{"compound": "ZnSnGePAs", "space_group": "#1", "method": "hybrid DFT (HSE06)", "calculated band gap [eV]": 0.38}
{"compound": "TaMoCoRh", "space_group": "Pmmm", "method": "hybrid DFT (HSE06)", "energy of formation [eV/atom]": -0.05}
{"compound": "discandium carbide (Sc2C)", "space_group": "#164", "method": "PET-OMAD-S (machine-learned potential)", "volume [Å³/atom]": 17.5}
{"compound": "Mg4TiIn", "space_group": "Amm2", "method": "DFT-PBEsol", "lattice constant a [Å]": 5.006, "lattice constant b [Å]": 3.097, "lattice constant c [Å]": 16.40, "density [g/cm³]": 3.395, "mean distance to the nearest neighbour [Å]": 3.052, "mean distance from Mg to its 12 nearest neighbours [Å]": 3.108}
{"compound": "ScInTe2", "space_group": "#164", "system": "(1,1) superlattice", "method": "hybrid DFT (HSE06)", "density of states within about 0.4 eV of the Fermi level [states/eV per atom]": 0.094}
{"compound": "Nb2Cu", "space_group": "#140", "method": "DFT (r2SCAN)", "density [g/cm³]": 8.624, "mean distance to the nearest neighbour [Å]": 2.588, "lattice constant a [Å]": 6.302, "lattice constant c [Å]": 4.836, "mean distance from Cu to its 10 nearest neighbours [Å]": 2.622}
{"compound": "In3Ga3As2Sb4", "space_group": "C222", "system": "1 + 1 superlattice", "method": "WC", "density of states within about 0.4 eV of the Fermi level [states/eV per atom]": 0.404}
{"compound": "KAuAl2O4", "space_group": "#187", "system": "(1,1) superlattice", "method": "DFT (LDA)", "remark": "doubtful", "hole mass (harmonic mean over directions) [m_e]": 3.402}
{"compound": "NbPd4", "space_group": "#87", "method": "DFT (LDA)", "calculated band gap [eV]": 0.00}
{"compound": "Zr3SiC", "space_group": "Cmcm", "method": "DFT (r2SCAN)", "energy of formation [eV/atom]": -0.92}
{"compound": "Cu3Ti", "space_group": "Pmmn", "method": "hybrid DFT (HSE06)", "energy of formation [eV/atom]": -0.03}
{"compound": "ordered PbMgSnTe1.5Se1.5", "space_group": "#6", "system": "(1,1) superlattice", "method": "DFT (LDA)", "remark": "doubtful: it includes the strain energy of another functional's geometry", "energy of formation [eV/atom]": -0.55}
{"compound": "ordered CsSn0.5Ge0.5ClBr2", "space_group": "#8", "system": "(1,1) superlattice", "method": "DFT (r2SCAN)", "mean electron mass [m_e]": 0.17}
{"compound": "MgZrCo4", "space_group": "F-43m", "method": "DFT-PBEsol", "longitudinal speed of sound in a polycrystal [km/s]": 5.920, "transverse speed of sound in a polycrystal [km/s]": 3.085, "elastic Debye temperature [K]": 439.3}
{"compound": "ScTaN2", "space_group": "R3m", "method": "hybrid DFT (HSE06)", "energy of formation [eV/atom]": -1.70}
{"compound": "TaPtSe4", "space_group": "#164", "system": "(1,1) superlattice", "method": "BEEF-vdW", "remark": "doubtful: it relaxed to a cell whose proportions differ from the given one's by over 8%", "energy of formation [eV/atom]": -0.52}
{"compound": "V6PdPt", "space_group": "#200", "system": "(1,1) superlattice", "method": "PET-OMAD-S (machine-learned potential)", "elastic Debye temperature [K]": 443.8}
{"compound": "YLuTa2N4", "space_group": "#164", "system": "(1,1) superlattice", "method": "MACE-MPA-0 (machine-learned potential)", "energy of formation [eV/atom]": -1.58}
{"compound": "LaGaSe2", "space_group": "#31", "method": "DFT (r2SCAN)", "onset of strong absorption (10 per μm) [eV]": 2.196, "reflectance at 589 nm [%]": 39.40, "refractive index at 589 nm": 4.359, "extinction coefficient at 589 nm": 0.237, "refractive index at 193 nm": 1.481, "extinction coefficient at 193 nm": 2.401}
{"compound": "LaAuInGa2", "space_group": "#44", "method": "DFT-PBEsol", "volume [Å³/atom]": 21.6}
{"compound": "CaLaTeSe", "space_group": "#99", "system": "(4,4) superlattice", "method": "HSE12", "density of states within about 0.4 eV of the Fermi level [states/eV per atom]": 0.297}
{"compound": "VRu2Zn", "space_group": "#225", "method": "DFT (r2SCAN)", "volume [Å³/atom]": 13.3}
{"compound": "Y3ZnN", "space_group": "#221", "method": "DFT-PBEsol", "volume [Å³/atom]": 21.0}
{"compound": "RuPtCoNi2Al3", "space_group": "#160", "system": "(2,2) superlattice", "method": "vdW-DF-cx", "density of states within about 0.4 eV of the Fermi level [states/eV per atom]": 0.847, "spin polarisation near the Fermi level [%]": -38.09, "largest spin moment on one atom [μB]": 1.466}